First-principles data

Compound, Space group, Case, Method, Remark, Result
"Si(111), with one H on each top Si atom", -, "reaction Si-H* + Si2Cl6 → Si-Si(SiCl3)Cl2* + HCl (ligand exchange on a hydrogen-ended surface; SiCl3 = trichlorosilyl), 1.15 nm² cell", transition-state theory on RPBE//r²SCAN+rVV10, not checked against measurements, "log10 of the rate of crossing the barrier in s⁻¹ (from the gas at 1 Torr, per free site, 100 °C) -42.9; log10 of the rate of crossing the barrier in s⁻¹ (from the gas at 1 Torr, per free site, 200 °C) -33.7; log10 of the rate of crossing the barrier in s⁻¹ (from the gas at 1 Torr, per free site, 300 °C) -27.7; log10 of the rate of crossing the barrier in s⁻¹ (from the gas at 1 Torr, per free site, 400 °C) -23.4"
gas-phase reaction MoO2F2 → MoOF2 + O, -, -, PBE0-D3(BJ), not checked against measurements, reaction enthalpy at 298 K 600.0 kJ/mol; reaction entropy at 298 K and 1 bar 161 J/(mol K)
Ru(0001)-(2×2) with 0.25 ML of O in hcp sites, -, "C atom (bonded to 3 F and C) of intact adsorbed CF3COOH, coverage 0.99 × 10¹⁴ cm⁻²", r²SCAN ΔSCF on r²SCAN+rVV10 geometries, "its lab check passed, but had no case like this", "core-level C 1s binding energy (from the Fermi level, calibrated to one measured line) 292.18 eV"
a-InGaZnO4 (cooling rate 3 K/ps), -, "Ga atom (bonded to 5 O; to 4 O without the defect; 3.60 Å from the defect) at an O vacancy (charge 0; the missing O was bonded to 2 Ga and 1 Zn; nearest metals Zn at 1.4 Å, Ga at 1.6 Å, Ga at 2.6 Å, Ga at 3.2 Å and Zn at 3.5 Å)", r²SCAN, not checked against measurements; a learned potential made the glass; with the core hole its sign may differ, initial-state Ga 1s binding-energy shift (relative to its element's mean in the defect-free film) 0.09 eV; initial-state Ga 1s binding-energy shift (relative to the same atom without the defect) 0.17 eV
zinc-blende SiGe, -, "vacancy–C defect pair (V_Si–C_Si), an ordered alloy, charge -1, spin 1/2, about Cs symmetry, nucleus: Ge with 1 C at 2.09 Å and 2 Si at 2.50 to 2.51 Å, 3.53 Å from the atom with the most spin", PBEsol on HSE06 geometries, "the ground state is unsure; may be spin-contaminated; rough, as it's sensitive to the k-mesh; the isotropic part lacks core polarization", isotropic ⁷³Ge hyperfine coupling a 10.9 MHz; axial ⁷³Ge hyperfine coupling b (A∥ = a + 2b) 1.01 MHz
"methylated amorphous SiO2 (a model of SiOCH), with 2.8 Si-CH3 and 1.4 OH per nm²", -, "tricarbonyl(2,3-dimethylbutadiene)ruthenium adsorbed, 1.45 nm² cell", r²SCAN+rVV10, one patch of a glass that a learned potential made; the slab may have a lower form, shortest distance from the molecule's O to the surface's H 2.14 Å; net Bader charge of the adsorbed molecule 0.00 e
β-Si3N4, P63/m, "B on Si's site next to interstitial H, charge 0, C1 symmetry, atom: the defect's H, with 1 N as neighbours", r²SCAN, -, distance H···N (to the nearest acceptor that the N-H faces) 2.01 Å; distance N···N (to the nearest acceptor that the N-H faces) 2.83 Å; angle N-H···N (to the nearest acceptor that the N-H faces) 137 degrees
gas-phase dissociation SiMe2(NH2)2 → SiMe2(NH2) + NH2, -, -, r²SCAN-D4//ωB97X-D3(BJ), not checked against measurements, bond dissociation energy at 0 K 4.37 eV
copper dialuminide, "I4/mcm, No. 140", "free-standing (101) slab, 0.75 nm thick,, [1-1-1] transport at 300 K, 12 atomic layers, two Al-terminated surfaces with an as-cut outer Al–Cu interlayer distance of 0.34 Å", r²SCAN, not checked against measurements, ballistic conductance per width 6.23 G₀/nm; ballistic conductance per cross-sectional area 0.644 ×10¹⁵ S/m²; ratio to the bulk's ballistic conductance per area 0.675; ratio to the bulk's conductivity (at the same constant relaxation time) 0.493
Al(C2H5)2Br* on Al/Sc-terminated Al3Sc(111), -, -, rev-vdW-DF2, "this method missed its lab check; some starts fell apart, so it may be short-lived", "adsorption energy (negative if bound) -1.73 eV; formation energy (against Al(s), HBr(g), CH4(g) and H2(g)) 0.00 eV"
gas-phase reaction Ni(Me-amd)2 → Ni(CH3NC(CH3)NCH2) + HMe-amd, -, "HMe-amd: N,N'-dimethylacetamidine, Me-amd: N,N'-dimethylacetamidinate", ωB97M-V//PBE0-D3(BJ), "not checked against measurements; unsure, as CCSD(T) disagrees; spin-contaminated; a ground state's spin is unsure", reaction enthalpy at 298 K 275.6 kJ/mol
CH2NH2(a) → CH2NH(a) + H(a) on the Mo(111) facet, -, -, optB88-vdW//rev-vdW-DF2, the same calculation in rev-vdW-DF2 missed its lab check, activation barrier from the adsorbed reactant 0.94 eV